Simulation summary

Calculations on Sr4As2O (I4/mmm, No. 139) with r²SCAN+rVV10 yield a modulus of rigidity (G) of 37 GPa and a tensile modulus of 90 GPa.
With DFT-r2SCAN, we obtain for Hf2NbIn (Cmcm) a modulus of rigidity (G) of 51 GPa and a tensile modulus of 134 GPa.
With DFT-r2SCAN, we obtain for wolframite-type ScNbO4 (P2/c, No. 13) a modulus of rigidity (G) of 69 GPa and a tensile modulus of 184 GPa.
Calculations on Th2Al2C3 (Pnnm) with DFT-r2SCAN yield a modulus of rigidity (G) of 111 GPa and a tensile modulus of 267 GPa.
Calculations on HfCu2 (I4/mmm, No. 139) with DFT-r2SCAN yield a modulus of rigidity (G) of 45 GPa and a tensile modulus of 123 GPa.
Calculations on Zn2Sn2As3P (C2, No. 5) with r²SCAN+rVV10 yield a modulus of rigidity (G) of 38 GPa and a tensile modulus of 95 GPa.
Calculations on Cu3TiO6 (C2/m, No. 12) with DFT-r2SCAN yield a modulus of rigidity (G) of 56 GPa and a tensile modulus of 152 GPa.
Calculations on Pd13Hg3 (I4/mmm, No. 139) with DFT-r2SCAN yield a modulus of rigidity (G) of 44 GPa and a tensile modulus of 122 GPa.
Calculations on Rh15Te16 (P2/m, No. 10) with DFT-r2SCAN yield a modulus of rigidity (G) of 39 GPa and a tensile modulus of 106 GPa.
With r²SCAN+rVV10, we obtain for Sn3S4 (C2/m, No. 12) a modulus of rigidity (G) of 21 GPa and a tensile modulus of 54 GPa.
With DFT-r2SCAN, we obtain for Ni7SnP2 (I4/mmm) a modulus of rigidity (G) of 69 GPa.
With DFT-r2SCAN, we obtain for β-Nb2C (P-31m, No. 162) a modulus of rigidity (G) of 126 GPa and a tensile modulus of 323 GPa.